First-principles data

Calculations on Sn2SSe3 (#6) (+2.4% axial strain in the [001] direction) with SCAN (remark: doubtful: the k-points may have missed a band edge, or a crossing of bands) yield a theoretical smallest direct gap of 1.090 eV.
With GGA-PBEsol, we obtain for MnPtTe2 (Imm2) (+1.2% biaxial strain in the (001) plane) a lattice constant a of 4.159 Å, a lattice constant b of 11.10 Å, a lattice constant c of 7.400 Å, a density of 9.826 g/cm³, a mean distance to the nearest neighbour of 2.753 Å and a shortest distance from Mn to its first shell of neighbours of 2.724 Å.
As measured, unstrained CaO (NaCl structure, Fm-3m) has a smallest direct gap of 6.88 eV (2 K, at X). Calculations on CaO (+3% biaxial strain in (001), no Poisson relaxation) with GW (G0W0 from PBEsol) yield a theoretical smallest direct gap of 5.690 eV.
With PET-OMat-S+D3(BJ) (machine-learned potential), we obtain for InGaAl2N4 (#156) (under biaxial strain of -2% in the (0001) plane) an energy relative to the unstrained cell of 11.69 meV/atom and a mean in-plane stress, positive in tension of -8.165 GPa.